Simulation summary

1. monoclinic O₂Zr [No. 14], complex of a N atom occupying an O lattice site and a N atom occupying an O lattice site, charge +3, spin 1/2, on the O site with 3 Zr at a mean 2.09 Å and the O site with 3 Zr at a mean 2.09 Å, about C1 symmetry, nucleus: Zr with 6 O at 2.04 to 2.26 Å and 1 N at 2.49 Å, 2.49 Å from the atom with the most spin: HSE06 (remark: the isotropic part is numerically unsure by about 3 MHz; the isotropic part lacks core polarization) isotropic component of the ⁹¹Zr hyperfine tensor -13.2 MHz